Calculated properties

* hydroxylated anatase TiO2(001) at a terminal OH coverage of 4.7 nm⁻², surface Ti atom (bonded to 4 O, and to O of the adsorbate; 1.6 Å below the adsorbate-free surface's top heavy atom) beside the adsorbed product of the step OH* + HCOOH → O2CH* + H2O, surface coverage 0.78 nm⁻²: PBEsol ΔSCF on r2SCAN+rVV10 geometries (remark: the real surface's full reconstruction is left out; its calibration, in a metal, may not carry over; the product may have lower forms; less sure for a transition metal in a compound) core-level Ti 2p3/2 binding energy (from the vacuum level of the adsorbate-free surface, calibrated to one measured line) 462.70 eV
* bare TiN (100) substrate, surface Ti atom (bonded to 5 N, and to Cl of the adsorbate; 0.1 Å below the adsorbate-free surface's top heavy atom; one of 3 alike) beside reacted SiMeCl3 (split into CH3Cl2Si (on Ti) and Cl (on Ti)), surface coverage 0.86 nm⁻²: r2SCAN ΔSCF on r2SCAN+rVV10 geometries (remark: its lab check passed, but had no case like this; its calibration, in a metal, may not carry over; other products may be lower) core-level Ti 2p3/2 binding energy (from the Fermi level, calibrated to one measured line) 454.97 eV